Calculated properties

ZnGaNO (space group Pca21, No. 29), +3% uniaxial strain parallel to [100] | DFT (PBEsol) | atomic volume 11.8 Å^3/atom
Na2AuBi (space group Cmcm) | r2SCAN meta-GGA | atomic volume 26.6 Å^3/atom